Simulation summary

We ran DFT (r2SCAN) on MgB₂O₄(010) (P2₁/c) and found that its surface energy γ is 1.18 J m-2.